Simulation summary

Compound, Case, Functional, Remark, Smallest bond length d(Mo–Mo) [angstrom], Length of the longest molybdenum–molybdenum bond [angstrom], Mo–F bond length to the adsorbate [angstrom]
bare Mo(110), "surface Mo atom (bonded to 10 Mo, and to F of the adsorbate; 0.1 Å above the adsorbate-free surface's top heavy atom; one of 5 alike) beside reacted SiF4 (split into F3Si (on Mo) and F (on Mo)), coverage 0.89 per nm²", r²SCAN+rVV10, other products may be lower, 2.69, 3.18, 2.41